Task: estimate the HSE result for Rb2Tl2SnBr6 (C2/m).
Answer: theoretical Eg 3.20 eV

Q: What does HSE give for BaSn3S4 (Pm)?
A: The theoretical Eg is 1.26 eV.